First-principles data

the reaction (CH3)2NNH2* → N(CH3)2* + NH2* on Mo(110) precovered with 10.7 NH per nm², 1.12 nm² cell by harmonic transition-state theory on optB88-vdW//rev-vdW-DF2 (remark: the same calculation in rev-vdW-DF2 missed its lab check on clean surfaces' barriers; may be too fast, as any rise to the separated fragments isn't counted; further bonds break past the saddle) => log10(k$_f$/s⁻¹) at 200 °C 5.5, log10(k$_f$/s⁻¹) at 300 °C 6.7, log10(k$_f$/s⁻¹) at 400 °C 7.5
Si$_3$H$_8$* → SiH$_3$SiH$_2$* + SiH$_3$* on silicon-terminated C54-TiSi$_2$(111) with 3.7 preadsorbed N(CH$_3$)$_2$/nm², A = 1.36 nm² by harmonic transition-state theory on r2SCAN+rVV10//rev-vdW-DF2 (remark: the same calculation in rev-vdW-DF2 missed its lab check on clean surfaces' barriers; an adsorbed state may be short-lived; it may split as it lands; the layer rearranges into a higher form than its reference, and a lower one may exist; a lower path, on which other bonds change too, may exist) => log10(k$_f$/s⁻¹) at 200 °C -5.0, log10(k$_f$/s⁻¹) at 300 °C -2.4, log10(k$_f$/s⁻¹) at 400 °C -0.6
Ru(CO)$_2$* → Ru(CO)* + CO* on Ru(0001) by harmonic transition-state theory on RPBE//rev-vdW-DF2 (remark: a ligand is bound by another atom than usual) => log10(k$_f$/s⁻¹) at 200 °C 12.1, log10(k$_f$/s⁻¹) at 300 °C 12.4, log10(k$_f$/s⁻¹) at 400 °C 12.6
fragmentation of adsorbed Al(C$_2$H$_5$)$_2$F into Al(C$_2$H$_5$)F and C$_2$H$_5$ adspecies on Al-terminated NiAl(100) by harmonic transition-state theory on rev-vdW-DF2 (remark: this method missed its lab check on barriers; no saddle, as the path falls straight to the products) => log10(k$_f$/s⁻¹) at 200 °C 13.0, log10(k$_f$/s⁻¹) at 300 °C 13.1, log10(k$_f$/s⁻¹) at 400 °C 13.0, 300 °C reverse rate constant per site at unit coverages, log10(k/s⁻¹) 7.3, log₁₀ of the surface reaction probability per collision from the gas phase at 300 °C 0.0
the reaction SiH4* + Cl* → SiH3* + HCl* on Ir(111) precovered with 7.8 Cl per nm², 1.03 nm² cell by harmonic transition-state theory on RPBE//rev-vdW-DF2 (remark: a pose with a barely broken bond is lower; an adsorbed state may be short-lived; only a state on top of the layer, and a chemisorbed one may have been missed; it may split as it lands; the search may have missed a lower arrangement of the layer; only an estimate, as no saddle converged) => log10 of the forward rate constant in s⁻¹ at 200 °C, per site at unit coverages 8.7, log10 of the forward rate constant in s⁻¹ at 300 °C, per site at unit coverages 8.8, log10 of the forward rate constant in s⁻¹ at 400 °C, per site at unit coverages 8.9
reaction Ni(CH2CHCH2)(Cp)* + H* → Ni(Cp)* + CH3CHCH2* on Ni/Si-terminated NiSi(111) precovered with 2.6 H per nm², A = 1.16 nm² by harmonic transition-state theory on r2SCAN+rVV10//rev-vdW-DF2 (remark: the same calculation in rev-vdW-DF2 missed its lab check on clean surfaces' barriers; the layer rearranges into a higher form than its reference, and a lower one may exist; the path may rise further; only an estimate, as no saddle converged; may be too fast, as any rise to the separated fragments isn't counted) => log10 of the forward rate constant in s⁻¹ at 200 °C, per site at unit coverages 5.5, log10 of the forward rate constant in s⁻¹ at 300 °C, per site at unit coverages 6.7, log10 of the forward rate constant in s⁻¹ at 400 °C, per site at unit coverages 7.5
CH$_3$CH$_2$CH(ads) → CH$_3$CH$_2$C(ads) + H(ads) on Al/Cu-terminated θ-CuAl$_2$(101) by harmonic transition-state theory on optB88-vdW//rev-vdW-DF2 (remark: the same calculation in rev-vdW-DF2 missed its lab check on barriers) => log10(k$_f$/s⁻¹) at 200 °C 1.3, log10(k$_f$/s⁻¹) at 300 °C 3.3, log10(k$_f$/s⁻¹) at 400 °C 4.8, 300 °C reverse rate constant per site at unit coverages, log10(k/s⁻¹) 6.1
reaction NiCp(NO)* → Ni(Cp)* + NO* on Si-terminated NiSi2(111) precovered with 15.6 Ni per nm², A = 1.15 nm² by harmonic transition-state theory on optB88-vdW//rev-vdW-DF2 (remark: the same calculation in rev-vdW-DF2 missed its lab check on clean surfaces' barriers; may be too fast, as any rise to the separated fragments isn't counted) => log10(k$_f$/s⁻¹) at 200 °C 3.1, log10(k$_f$/s⁻¹) at 300 °C 4.8, log10(k$_f$/s⁻¹) at 400 °C 6.0, log₁₀ of the surface reaction probability per collision from the gas phase at 300 °C 0.0
Si$_3$H$_8$* → SiH$_3$SiH$_2$* + SiH$_3$* step on Si-terminated tetragonal-phase MoSi$_2$(112) at a C$_6$H$_6$ pre-coverage of 1.8 nm⁻², A = 1.65 nm² by harmonic transition-state theory on rev-vdW-DF2 (remark: this method missed its lab check on clean surfaces' barriers; only an estimate, as no saddle converged) => log10(k$_f$/s⁻¹) at 200 °C 2.8, log10(k$_f$/s⁻¹) at 300 °C 4.3, log10(k$_f$/s⁻¹) at 400 °C 5.3, log10 of the reactive sticking coefficient at 300 °C, neglecting site blocking by the layer -6.3
CH$_3$CH* → CH$_3$* + CH* on Al/Ru-terminated RuAl(110) by harmonic transition-state theory on rev-vdW-DF2 (remark: this method missed its lab check on barriers) => log10(k$_f$/s⁻¹) at 200 °C 3.3, log10(k$_f$/s⁻¹) at 300 °C 5.2, log10(k$_f$/s⁻¹) at 400 °C 6.5, 300 °C reverse rate constant per site at unit coverages, log10(k/s⁻¹) 1.4
reaction Rh(cod)(Cp)* → Rh(cyclo[CH2CH2CHCHCH2CHCHCH])(Cp)* + H* on Rh(211) precovered with 7.9 NH per nm², 1.78 nm² cell, cod: 1,5-cyclooctadiene by harmonic transition-state theory on r2SCAN+rVV10//rev-vdW-DF2 (remark: the same calculation in rev-vdW-DF2 missed its lab check on clean surfaces' barriers; the slab's lower magnetic state isn't used; may be too fast, as any rise to the separated fragments isn't counted) => log10(k$_f$/s⁻¹) at 200 °C 1.2, log10(k$_f$/s⁻¹) at 300 °C 3.2, log10(k$_f$/s⁻¹) at 400 °C 4.6
reaction AlH3(N(CH3)3)* → AlH2(N(CH3)3)* + H* on Al-terminated Al3Ta(110) precovered with 17.9 Ta per nm², A = 1.4 nm² by harmonic transition-state theory on RPBE//rev-vdW-DF2 (remark: a bond is so stretched that an adsorbate may be little more than its pieces; an adsorbed state may be short-lived; it may split as it lands; no saddle, as the path falls straight to the products; may be too fast, as any rise to the separated fragments isn't counted) => log10(k$_f$/s⁻¹) at 200 °C 12.1, log10(k$_f$/s⁻¹) at 300 °C 12.3, log10(k$_f$/s⁻¹) at 400 °C 12.4
dissociation of adsorbed SiH$_3$Cl into adsorbed SiH$_2$Cl and H on the Cl-covered, Si-terminated CoSi$_2$(111) surface (9.9 Cl nm⁻²), A = 1.12 nm² by harmonic transition-state theory on RPBE//rev-vdW-DF2 (remark: the surface itself rearranges; the layer has a lower arrangement that the search missed; the layer rearranges into a higher form than its reference, and a lower one may exist; may include a further rebuilding of the surface; DFT didn't follow the whole path; the reactant is unbound in this method, so this means little) => log10(k$_f$/s⁻¹) at 200 °C -11.3, log10(k$_f$/s⁻¹) at 300 °C -7.4, log10(k$_f$/s⁻¹) at 400 °C -4.6
surface step SiH$_2$Cl$_2$* → SiHCl$_2$* + H* on the Ni termination of δ-Ni$_2$Si(100) (cell axes b < a < c) covered beforehand with 2.9 PF$_3$ per nm², A = 1.05 nm² by harmonic transition-state theory on r2SCAN+rVV10//rev-vdW-DF2 (remark: the same calculation in rev-vdW-DF2 missed its lab check on clean surfaces' barriers; the layer rearranges into a higher form than its reference, and a lower one may exist; it may split as it lands) => log10(k$_f$/s⁻¹) at 200 °C 12.8, log10(k$_f$/s⁻¹) at 300 °C 12.9, log10(k$_f$/s⁻¹) at 400 °C 12.9
dissociation of SiHCl$_3$* into SiCl$_3$* and H* on the Si-terminated TaSi$_2$(10$\bar{1}$2) surface precovered with 11.8 Si atoms/nm², A = 1.53 nm² by harmonic transition-state theory on optB88-vdW//rev-vdW-DF2 (remark: the same calculation in rev-vdW-DF2 missed its lab check on clean surfaces' barriers; may be too fast, as any rise to the separated fragments isn't counted) => log10(k$_f$/s⁻¹) at 200 °C 4.0, log10(k$_f$/s⁻¹) at 300 °C 5.3, log10(k$_f$/s⁻¹) at 400 °C 6.3, log₁₀ of the surface reaction probability per collision from the gas phase at 300 °C -5.6
decomposition of adsorbed COOH to adsorbed CO$_2$ and adsorbed H on silicon-terminated HfSi(210) (indexed with b < c < a) by harmonic transition-state theory on RPBE//rev-vdW-DF2 => log10(k$_f$/s⁻¹) at 200 °C 8.9, log10(k$_f$/s⁻¹) at 300 °C 9.6, log10(k$_f$/s⁻¹) at 400 °C 10.1, 300 °C reverse rate constant per site at unit coverages, log10(k/s⁻¹) 2.1
the reaction HCHO* → HCO* + H* on Al-terminated Ni2Al3(10-11) by harmonic transition-state theory on RPBE//rev-vdW-DF2 (remark: the barrier may be too low, as DFT didn't follow the whole path) => log10(k$_f$/s⁻¹) at 200 °C 5.6, log10(k$_f$/s⁻¹) at 300 °C 7.0, log10(k$_f$/s⁻¹) at 400 °C 7.9, 300 °C reverse rate constant per site at unit coverages, log10(k/s⁻¹) 5.4, log₁₀ of the surface reaction probability per collision from the gas phase at 300 °C 0.0
dissociation of adsorbed HfNBr$_3$ into adsorbed HfNBr$_2$ and Br on the Hf/N-terminated HfN(100) surface by harmonic transition-state theory on optB88-vdW//rev-vdW-DF2 (remark: the same calculation in rev-vdW-DF2 missed its lab check on barriers) => log10(k$_f$/s⁻¹) at 200 °C 7.8, log10(k$_f$/s⁻¹) at 300 °C 8.7, log10(k$_f$/s⁻¹) at 400 °C 9.3, 300 °C reverse rate constant per site at unit coverages, log10(k/s⁻¹) 10.6